First-principles data

Within DFT (r2SCAN), thallium-doped Si₃Ge (P-4m2) with [Tl_Si] = 1.5×10²¹ cm⁻³ (4.17% of that sublattice) (ordered alloy host, neutral dopants in a periodic supercell, site with 2 Si and 2 Ge neighbors, lattice fixed at undoped r2SCAN values, C2v site, without spin-orbit coupling) (remark: not checked against measurements; another form is close in energy, and other methods may prefer it; the band is ill-defined at some k-points) is found to have a spectral weight kept by the unfolded band (at the Fermi surface) of 63 %, a share of the band on Tl (at the Fermi surface) of 12 % and a share of the band on the replaced atom before doping (at the Fermi surface) of 2.8 %.
Within DFT (r2SCAN), AlAs (F-43m) with Ge on 3.12% of the As sites (6.8×10²⁰ cm⁻³) (periodic array of neutral dopants, at the undoped r2SCAN lattice, no spin-orbit coupling) (remark: not checked against measurements) is found to have a spectral weight kept by the unfolded band (at the Fermi surface) of 65 %, a share of the band on Ge (at the Fermi surface) of 18 % and a share of the band on the replaced atom before doping (at the Fermi surface) of 2.6 %.
Within LAK on r²SCAN geometries, hexagonal GaN (P63mc) with Hf substituting for 6.25% of the Ga atoms (2.7×10²¹ cm⁻³) (neutral dopants arranged periodically, fixed undoped r2SCAN cell, without spin-orbit interaction) (remark: not checked against measurements) is found to have a spectral weight kept by the unfolded band (at the Fermi surface) of 54 %, a share of the band on Hf (at the Fermi surface) of 19 % and a share of the band on the replaced atom before doping (at the Fermi surface) of 2.3 %.